Computed values

formula & case & functional & remark & ΔE vs the average O site for the +2 charge state [eV] \\
\hline
O vacancy in a-InGaZnO₄ (quench rate 270 K/ps) & mean over O sites bonded to 1 Ga + 3 Zn & DFT-r2SCAN & a learned potential made the glass; not checked against measurements & -0.15 \\